Computed values

PET-OMat-S (machine-learned potential) run on Cu1 Ru1 Sr2 Zn6 (C2/m) finished: average volume per atom = 21.3 Å³ per atom
DFT (r2SCAN) run on Pb7 S2 Se3 Te2 (P-1) finished: unit cell dimension a = 4.396 Å, b = 7.635 Å, unit-cell parameter c = 13.19 Å
hybrid DFT (HSE06) run on diarsenic triselenide (C2/m) finished: calculated widest band gap in the vicinity of the Fermi level = 1.085 eV, calculated E_LUMO − E_HOMO = 1.085 eV [measured: As2Se3 (phase not stated): optical gap = 1.78 eV (single crystal, 298 K, photon energy where absorption coefficient is 100 cm-1)]
GW (G0W0 from PBEsol) run on (010) Se1 Sr6 Te5 surface (C2/m), 13.9 Å film finished: calculated bandgap energy = 2.98 eV
r²SCAN+D3(BJ) run on MoVS2Se2 (Pm), neutral Se vacancy (site 3 of 4), 24-atom cell finished: average displacement of first-nearest-neighbor atoms away from the defect site = 0.230 Å, maximum host-atom displacement Δr_max = 0.599 Å
vdW-DF-cx run on NaLa2TaO6 (R3), neutral La vacancy (site 2 of 2), 30-atom cell finished: total spin magnetic moment of the cell = 0.964 μ_B, largest local magnetic moment (spin contribution) = 0.302 μ_B
DFT (r2SCAN) run on As1 Cr1 Rh1 (P31m), Mo substituting for Cr, 1 in 9 (remark: not the ground state) finished: substitutional energy = 0.82 eV
hybrid DFT (HSE06) run on Fe1 O2 Pt1, (11-20)-oriented film, about 8 Å thick (on the ordered crystal's own axes), with Co for the outermost Fe finished: calculated bandgap energy = 0.00 eV
DFT (r2SCAN) run on Ba2Ag6In (P-3m1), (10-11) surface, 8.2 Å film finished: work function Φ = 3.25 eV
DFT (LDA) run on Hg1 K1 Rb1 Te1 (F-43m), Sr substituting for K, 1 in 8 (remark: doubtful) finished: total spin magnetic moment of the cell = 0.000 μ_B, largest local magnetic moment (spin contribution) = 0.000 μ_B
SevenNet-l3i5 (machine-learned potential) run on Be3 Ge1 Li6 Si2 (Imm2) finished: bulk modulus K = 66 GPa
DFT-PBEsol run on In2SSe2, Te substituting for Se (site 1 of 2) in a sheet, 1 in 8 finished: IP = 5.73 eV